Calculated properties

Pd4Ru2Sc3Zr3 [No. 139], (110) biaxial strain, ε = +0.8% by SevenNet-l3i5 (machine-learned potential) → E_strain 0.589 meV per atom, mean biaxial stress (tension positive) 0.641 GPa